DFT results

Task: estimate the r2SCAN result for 4H-SiC (P63mc) with N on 2.08% of the C sites (1.0×10²¹ cm⁻³) (periodic array of neutral dopants, site beside 4 Si (quasi-cubic), at the undoped r2SCAN lattice, site symmetry 3m, no spin-orbit coupling) (remark: the same calculation in HSE06 missed its lab check; another form is close in energy, and other methods may prefer it).
Answer: calculated doped-minus-undoped band gap difference using the host-like band edges -0.042 eV

Q: What does TASK on r2SCAN geometries give for InGaZnO4:Al (R3m) at a doping concentration of 4.9×10²⁰ cm⁻³ (4% of Zn replaced) (crystalline, separate Ga and Zn layers, periodic dopants (q = 0), undoped r2SCAN cell, w/o SOC) (remark: the same calculation in HSE06 missed its lab check)?
A: The calculated doped-minus-undoped band gap difference using the host-like band edges is -0.006 eV.

Q: What does LAK on r2SCAN geometries give for 4H-SiC:Ga (P63mc, 1.56% of C sites, [Ga] = 7.6×10²⁰ cm⁻³) (charge-neutral periodic doping, hexagonal site bonded to 4 silicon atoms, cell fixed to the undoped r2SCAN lattice, dopant site symmetry 3m, no spin-orbit interaction) (remark: not checked against measurements; another form is close in energy, and other methods may prefer it)?
A: The calculated doped-minus-undoped band gap difference using the host-like band edges is 0.114 eV.

Q: What does LAK on r2SCAN geometries give for the P-4m2 phase of Si3Ge with arsenic substituted for 2.08% of its germanium atoms (2.5×10²⁰ dopants per cm³) (ordered alloy, neutral dopants in a periodic supercell, undoped r2SCAN lattice parameters, without SOC) (remark: the same calculation in HSE06 missed its lab check)?
A: The calculated doped-minus-undoped band gap difference using the host-like band edges is -0.043 eV.